Calculations on the (001) K2Ag2GeSe4 surface (Fddd, orthorhombic) (10.7-Å-thick slab) with r2SCAN yield an ionization potential of 4.93 eV.
With r2SCAN, we obtain for a neutral O interstitial in Ga2MnWO8 (Cmmm) (24-atom cell) a net spin moment of the cell of 6 μB and a largest spin moment on one atom of 2.594 μB.
With r2SCAN, we obtain for the (11-20) FeIr2 surface (P-3m1, trigonal) (4.0-Å-thick slab) a density of states within about 0.2 eV of the Fermi level of 1.022 states/eV per atom, a spin polarisation near the Fermi level of -13.90 % and a largest spin moment on one atom of 3.254 μB.
Calculations on the (100) surface of Mg2CdZnO4 (I-42m) (7.1 Å film) with PBEsol yield a surface energy of 2.39 J/m2.
Calculations on a Ni dopant on an Ag site (Ni_Ag) (site 2 of 2) in Ag2GaBO4 (I-4, tetragonal) (12.5% Ni doping) with r2SCAN yield a net spin moment of the cell of 1.031 μB and a largest spin moment on one atom of 1.086 μB.
With mBEEF, we obtain for Cu2Pd4AuSn (Amm2, orthorhombic) (remark: doubtful: it includes the strain energy of another functional's geometry) a formation energy of -0.32 eV/atom.
With r2SCAN, we obtain for the neutral Zr vacancy (V_Zr) (13-fold site) in MgZr3Pt2PdIn2 (Cm, monoclinic) (cell size N_atoms = 27) a density of states within about 0.4 eV of the Fermi level of 0.557 states/eV per atom.
With r2SCAN, we obtain for a Sn dopant on an Al site (Sn_Al) in LuIrAl (P-62m, hexagonal) (11.1% Sn doping) a density of states within about 0.4 eV of the Fermi level of 0.484 states/eV per atom.
With r2SCAN, we obtain for Fr2MgSe2 (Ibam) a formation energy of -1.43 eV/atom.
Calculations on the (11-20) SrNiCu2 surface (R3m, rhombohedral) (8.2-Å-thick slab) with MS1 (remark: doubtful: it includes the strain energy of another functional's geometry) yield a surface energy of 1.11 J/m2.
Calculations on a freestanding sheet of ordered MoS1.5Te0.5 (P2/m, monoclinic) (layer number N = 1) with SCAN+rVV10 (remark: doubtful) yield an ionization potential of 6.27 eV.
Calculations on an Al dopant on a Ga site (Al_Ga) in Zr4ZnGa (I422, tetragonal) (sublattice concentration 1/4) with r²SCAN+SOC yield a density of states within about 0.4 eV of the Fermi level of 0.902 states/eV per atom.
With r2SCAN, we obtain for a neutral V-on-Al antisite in Zr2V3Al (R-3m) (24-atom cell) a density of states within about 0.4 eV of the Fermi level of 1.368 states/eV per atom.
Calculations on Al6AsSb5 (C2, monoclinic) with PBEsol yield a lowest optical phonon at the zone centre (negative if imaginary) of 61.99 cm⁻¹.
With r²SCAN+D3(BJ), we obtain for HfNb2Te6 (C2/m, monoclinic) a mean spacing of the layers of 6.682 Å.
Calculations on the (010) FeTi2Si2 surface (C2/m, monoclinic) (7.5-Å-thick slab) with HSE06 yield a computed band gap of 0.00 eV.